DFT results

We ran r²SCAN on Ca3Zn3Ga8 (Immm) and found that its CIE L* is 84, its redness (a*) is -1, its CIELAB yellow-blue coordinate b* is 0.00 and its CIE 1976 a,b chroma is 1.

When Sc3TlC (Pm-3m) is calculated with r²SCAN, the CIE L* is 75, the redness (a*) is 1, the CIELAB yellow-blue coordinate b* is -2 and the CIE 1976 a,b chroma is 3.

When ScAgSn (P63mc) is calculated with r²SCAN, the CIE L* is 77, the redness (a*) is 3, the CIELAB yellow-blue coordinate b* is 4 and the CIE 1976 a,b chroma is 5.

We ran r²SCAN on Ni9SiSb2 (P4/mmm) and found that its CIE L* is 83, its redness (a*) is 1, its CIELAB yellow-blue coordinate b* is 11 and its CIE 1976 a,b chroma is 11.

When CaPd7 (Fm-3m) is calculated with r²SCAN, the CIE L* is 82, the redness (a*) is 0.00, the CIELAB yellow-blue coordinate b* is 5 and the CIE 1976 a,b chroma is 5.

We ran r²SCAN on Ga3Bi (Pm-3m) and found that its CIE L* is 92, its redness (a*) is 4, its CIELAB yellow-blue coordinate b* is 0.00 and its CIE 1976 a,b chroma is 4.

We ran r²SCAN on TiCoAl2 (Cmcm) and found that its CIE L* is 75, its redness (a*) is 3, its CIELAB yellow-blue coordinate b* is -1 and its CIE 1976 a,b chroma is 3.

When La3Ag2Zn2 (Immm) is calculated with r²SCAN, the CIE L* is 84, the redness (a*) is 2, the CIELAB yellow-blue coordinate b* is 10 and the CIE 1976 a,b chroma is 10.

When Sc2AlB6 (Pbam) is calculated with r²SCAN, the CIE L* is 71, the redness (a*) is 0.00, the CIELAB yellow-blue coordinate b* is 0.00 and the CIE 1976 a,b chroma is 0.00.

We ran r²SCAN on Zr6RuN (P-1) and found that its CIE L* is 79, its redness (a*) is 0.00, its CIELAB yellow-blue coordinate b* is 1 and its CIE 1976 a,b chroma is 1.

We ran r²SCAN on SrPdAuIn2 (P4/nmm) and found that its CIE L* is 86, its redness (a*) is 0.00, its CIELAB yellow-blue coordinate b* is 10 and its CIE 1976 a,b chroma is 10.

When La5CuAg4 (P4/mmm) is calculated with r²SCAN, the CIE L* is 77, the redness (a*) is -5, the CIELAB yellow-blue coordinate b* is 4 and the CIE 1976 a,b chroma is 7.

We ran r²SCAN on ScInSn2 (P4/mmm) and found that its CIE L* is 84, its redness (a*) is 1, its CIELAB yellow-blue coordinate b* is 9 and its CIE 1976 a,b chroma is 9.

When Y2RuPt3Ge4 (P-4m2) is calculated with r²SCAN, the CIE L* is 77, the redness (a*) is 2, the CIELAB yellow-blue coordinate b* is 8 and the CIE 1976 a,b chroma is 8.

When Ca2ZnIn8 (P4/mmm) is calculated with r²SCAN, the CIE L* is 91, the redness (a*) is 2, the CIELAB yellow-blue coordinate b* is 1 and the CIE 1976 a,b chroma is 2.

We ran r²SCAN on Cr2MnRu (P4mm) and found that its CIE L* is 80, its redness (a*) is -3, its CIELAB yellow-blue coordinate b* is -2 and its CIE 1976 a,b chroma is 3.

We ran r2SCAN+rVV10 on tantalum nickel selenide (Cmcm) and found that its CIE L* is 68, its redness (a*) is 0.00, its CIELAB yellow-blue coordinate b* is 4 and its CIE 1976 a,b chroma is 4.

We ran r²SCAN on MgFeIr4Ga2 (P4/mmm) and found that its CIE L* is 77, its redness (a*) is -1, its CIELAB yellow-blue coordinate b* is -1 and its CIE 1976 a,b chroma is 1.

We ran r²SCAN on Hf2ZnC (R3m) and found that its CIE L* is 72, its redness (a*) is 8, its CIELAB yellow-blue coordinate b* is 11 and its CIE 1976 a,b chroma is 13.

When LaYAg3 (Cmcm) is calculated with r²SCAN, the CIE L* is 83, the redness (a*) is -4, the CIELAB yellow-blue coordinate b* is 12 and the CIE 1976 a,b chroma is 13.

When RuS (P4/nmm) is calculated with r2SCAN+rVV10, the CIE L* is 73, the redness (a*) is -4, the CIELAB yellow-blue coordinate b* is 0.00 and the CIE 1976 a,b chroma is 4.

We ran r²SCAN on La2NS (R-3m) and found that its CIE L* is 35, its redness (a*) is 4, its CIELAB yellow-blue coordinate b* is -27 and its CIE 1976 a,b chroma is 27.

When SrAgZnSi2 (I-4m2) is calculated with r²SCAN, the CIE L* is 72, the redness (a*) is 1, the CIELAB yellow-blue coordinate b* is -1 and the CIE 1976 a,b chroma is 2.

We ran r²SCAN on LaMg3Pd2 (P6/mmm) and found that its CIE L* is 83, its redness (a*) is 1, its CIELAB yellow-blue coordinate b* is 9 and its CIE 1976 a,b chroma is 9.